DFT results

With PBEsol on HSE06 geometries, we obtain for a vacancy of Ga next to a vacancy of O in beta-Ga2O3 (C2/m) (charge 0, spin 1/2, on the Ga site with 4 O at a mean 1.84 Å and the O site with 3 Ga at a mean 1.91 Å, about Cs symmetry, nucleus: Ga with 4 O at 1.82 to 1.87 Å, 4.29 Å from the atom with the most spin) (remark: the isotropic part lacks core polarization) an A_iso(⁶⁹Ga) of -7.39 MHz and a b(⁶⁹Ga) (axial hf term, A∥ = a + 2b) of 0.48 MHz.

Calculations on a vacancy–Hf defect pair (VZn–HfIn) in monoclinic indium gallium zinc oxide (No. 10) (Ga and Zn ordered in rows, charge 0, spin 1/2, on the In site with 6 O at a mean 2.19 Å, about C1 symmetry, nucleus: Ga with 5 O at 1.87 to 2.18 Å, 1.89 Å from the atom with the most spin) with DD-PBE0 on HSE06 geometries (remark: this charge is never the stable one; the isotropic part lacks core polarization) yield an A_iso(⁶⁹Ga) of -97.4 MHz and a b(⁶⁹Ga) (axial hf term, A∥ = a + 2b) of -1.08 MHz.

Calculations on Ga on Hf's site in HfZrO4 (Pc) (polar orthorhombic phase, Hf and Zr in alternate (001) planes, charge 0, spin 1/2, about C1 symmetry, nucleus: Ga with 6 O at 1.98 to 2.05 Å, part of the defect, 2.03 Å from the atom with the most spin) with HSE06 (remark: a lower, rearranged state exists; the isotropic part lacks core polarization) yield an A_iso(⁶⁹Ga) of -77.0 MHz and a b(⁶⁹Ga) (axial hf term, A∥ = a + 2b) of 0.83 MHz.

With PBEsol on HSE06 geometries, we obtain for antisite N on the Ga sublattice (NGa) in gallium mononitride (charge +1, spin 1/2, about C3v symmetry, nucleus: Ga with 4 N at 1.91 to 2.04 Å, 2.91 Å from the atom with the most spin, mean of 3 alike) (remark: the isotropic part lacks core polarization) an A_iso(⁶⁹Ga) of 85.7 MHz and a b(⁶⁹Ga) (axial hf term, A∥ = a + 2b) of 8.50 MHz.

Calculations on H in an interstitial position (H_i) in gallium monophosphide (charge 0, spin 1/2, about C3v symmetry, nucleus: Ga with 4 P at 2.37 to 2.63 Å, with the most spin) with PBEsol on HSE06 geometries (remark: this charge is never the stable one; the isotropic part lacks core polarization) yield an A_iso(⁶⁹Ga) of 1244 MHz and a b(⁶⁹Ga) (axial hf term, A∥ = a + 2b) of 54.9 MHz.

Calculations on N in an interstitial position (N_i) in gallium monoarsenide (charge 0, spin 1/2, about C2v symmetry, nucleus: Ga with 4 As at 2.41 to 2.44 Å, 2.41 Å from the atom with the most spin, mean of 2 alike) with PBEsol on HSE06 geometries (remark: the isotropic part lacks core polarization) yield an A_iso(⁶⁹Ga) of -32.8 MHz and a b(⁶⁹Ga) (axial hf term, A∥ = a + 2b) of -1.59 MHz.

Calculations on a Ga–Ga defect pair (GaSi–GaSi) in elemental silicon (charge -1, spin 1/2, about D3d symmetry, nucleus: Ga with 3 Si at 2.38 Å and 1 Ga at 2.59 Å, part of the defect and with the most spin, mean of 2 alike) with HSE06 (remark: the isotropic part lacks core polarization) yield an A_iso(⁶⁹Ga) of 46.4 MHz and a b(⁶⁹Ga) (axial hf term, A∥ = a + 2b) of 80.4 MHz.

Calculations on a substitutional Ga impurity at the Ti site (GaTi) in rutile titanium(IV) oxide (charge +1, spin 1, about Cs symmetry, nucleus: Ga with 6 O at 1.93 to 2.02 Å, part of the defect, 2.02 Å from the atom with the most spin) with HSE06 (remark: the isotropic part lacks core polarization) yield an A_iso(⁶⁹Ga) of -59.2 MHz and a b(⁶⁹Ga) (axial hf term, A∥ = a + 2b) of -0.27 MHz.